rev-vdW-DF2 gives the IrF adsorbate on the Al/Ir-terminated IrAl(110) facet a nearest surface Al distance from adsorbate Ir of 2.36 Å, a nearest-neighbour distance from adsorbate Ir to surface Ir of 2.64 Å and an adsorbate Ir–F bond length of 1.88 Å.